## SnMnSb2O8 [Cmmm, orthorhombic]
DFT-LDA results
remark: not the ground state
density of states within about 0.4 eV of the Fermi level: 0.171 states/eV per atom
spin polarisation near the Fermi level: 79.35 %
largest spin moment on one atom: 4.487 μB

## AlRbS2 [C2/c, monoclinic]
DFT-LDA results
onset of strong absorption (10 per μm): 4.266 eV
reflectance at 589 nm: 14.15 %
refractive index at 589 nm: 2.206
extinction coefficient at 589 nm: 0.000
refractive index at 193 nm: 2.547
extinction coefficient at 193 nm: 1.729